DFT results

Ni2W (space group Cmcm) / SevenNet-0 (machine-learned potential) / shear modulus (Hill average) 66.13 GPa / Young's modulus (Hill average) 183.9 GPa / highest zone-centre vibration of the computed cell 259.1 cm⁻¹ / Poisson's ratio (Hill average) 0.391 / longitudinal speed of sound in a polycrystal 5.267 km/s / transverse speed of sound in a polycrystal 2.231 km/s
Ni2TeSe6 (space group P-31m) / PBEsol / formation energy -0.2 eV/atom
Ga2TeSe, 2D form, bilayer, 180° twist, Se on top of Ga / PET-MAD-S 1.6+D3(BJ) (machine-learned potential) / binding energy of the two layers 0.287 J/m²
WMoB (space group P4/mbm), 1:1 superlattice / r2SCAN / density 13.18 g/cm³ / mean distance to the nearest neighbour 2.368 Å / lattice constant a 5.546 Å / lattice constant c 4.760 Å / mean distance from W to its 15 nearest neighbours 2.754 Å / mean distance from Mo to its 15 nearest neighbours 2.759 Å
scheelite-type CaSeO4 / r2SCAN / mean electron effective mass 0.55 m_e
TaScN2 (space group R3m) / vdW-DF3-opt1 / density of states within about 0.4 eV of the Fermi level 0.097 states/eV per atom
VWNi8 (space group Pmmn), 2 + 2 superlattice / r2SCAN / volume 11 Å³/atom
Al3Ni2CoRu2 (space group R3m) / vdW-DF-cx (remark: doubtful: it includes the strain energy of another functional's geometry) / formation energy -0.4 eV/atom